When Ir_Zn in GaInO₄Zn in R3m is calculated with DD-RSH-CAM, the distance from the Ir atom to its nearest neighbour, O (charge +3) is 1.82 Å, the displacement of the Ir atom from the lattice site (charge +3) is 0.19 Å, the distance from the Ir atom to its nearest neighbour, O (charge +2) is 1.92 Å, the displacement of the Ir atom from the lattice site (charge +2) is 0.24 Å, the distance from the Ir atom to its nearest neighbour, O (charge +1) is 2.01 Å and the displacement of the Ir atom from the lattice site (charge +1) is 0.20 Å.